DFT results

Within HISS, a Si dangling bond (backed by three C) near the interface of nitrided SiO2 on the polar faces of 4H-SiC (0.7 Å into the 4H-SiC from interface 1, the Si face, (0001), of 4H-SiC against nitrided SiO2, total charge 0, reaction: Si• + H2S → Si-SH + H) (remark: one path at one site in one model; the bonds that change differ from those named; the end is hardly a minimum; not checked against measurements) is found to have an energy of the final state with respect to the neutral dangling bond plus free H$_{2}$S of 1.00 eV.